Simulation summary

CSiO4 [F-43m] by r2SCAN => effective mass of electrons 0.66 m0
C2NbZr [R-3m, No. 166], uniaxially strained by +1.5% along [0001], zero transverse strain by PET-MAD-S 1.6 (machine-learned potential) => energy difference ΔE with respect to the unstrained lattice 3.632 meV/atom, uniaxial tensile stress (negative in compression) 6.462 GPa